Computed values

Nb at the Rh Σ11 (113) symmetric tilt GB with [1$\bar{1}$0] tilt axis (fcc), one solute atom per 0.84 nm² by RPBE (remark: the same calculation in r2SCAN missed its lab check) => E$_{seg}$ at the most favorable segregation site, relative to a substitutional site in bulk Rh (negative if bound) -0.04 eV